1. Ba$_2$YB$_2$O$_6$Cl (space group P2$_1$/m, #11), $\mathrm{Vac_{O}}$ (q = 0) (site 2 of 4), 48-atom cell, chemical potentials of the pure elements: HSE06 (remark: doubtful: it includes the strain energy of another functional's geometry) E$_f$ 6.48 eV
2. ordered Ag$_3$Ga$_{0.5}$Al$_{0.5}$ (space group P4/mmm, #123), $\mathrm{Cd_{Ag}}$ (next to 8 Ag and 4 Ga), substitution level 1/24: MACE-MPA-0 (machine-learned potential) substitutional energy -0.01 eV
3. V$_8$O (space group P4$_2$/mnm, #136): HSE06 heat of formation -0.56 eV/atom
4. MgHf2Ir3 (space group P4/mmm): WC (remark: doubtful) near-Fermi-level density of states (DOS, window half-width ≈ 0.2 eV) 0.442 states/eV per atom
5. RbHgBr$_3$ (space group C2/m, #12): SevenNet-0 (machine-learned potential) heat of formation -1.12 eV/atom
6. ordered SrBa$_{0.5}$Ca$_{1.5}$NSb (space group Fmmm, #69): r²SCAN+D3(BJ)-ATM average volume per atom 25.9 A^3/atom
7. LaCe$_2$Fe$_3$Ge$_9$ (space group Fmm2, #42): PET-OMat-S (machine-learned potential) Hill shear modulus 48.74 GPa, Young's modulus (Voigt–Reuss–Hill average) 124.9 GPa, highest Γ-point phonon frequency of the simulation cell 323.2 cm⁻¹, ν$_H$ 0.282, longitudinal acoustic velocity (polycrystalline average) 4.661 km s⁻¹, transverse wave speed c$_T$ in a polycrystalline solid 2.569 km s⁻¹
8. In4GaP4Sb (space group Imm2), (010) surface, 8.4 Å film: PBEsol E$_{surf}$ 0.60 J/m²